A vacancy on the yttrium sublattice adjacent to nitrogen replacing oxygen in bixbyite Y2O3 (defect charge +1, C1 point symmetry) was studied in RPBE at r2SCAN's lattice (remark: the defect has a further local mode, which wasn't calculated), where its average distance between the defect N atom and 2 neighboring O atoms equals 1.383 Å.
In on Sn's site next to N on O's site in rutile SnO2 [P42/mnm] (charge +4, C1 symmetry) was studied in RPBE at r2SCAN's lattice, where its average distance between the defect N atom and 2 neighboring O atoms equals 1.277 Å.